Calculated properties

When N on the Al site in AlN (charge state -1, total spin 1/2, point group approx. Cs) is calculated with PBEsol on HSE06 geometries, the net spin on all the Al atoms is 0.10 electrons and the net spin on all the N atoms is 0.90 electrons. When a Ge dopant on an Al site adjacent to the H interstitial in α-Al2O3 (defect charge -1, electron spin 1/2, point symmetry ~C3) is calculated with PBEsol on HSE06 geometries, the net spin on all the Al atoms is 0.02 electrons, the net spin on all the Ge atoms is 0.43 electrons, the net spin on all the H atoms is 0.07 electrons and the net spin on all the O atoms is 0.48 electrons.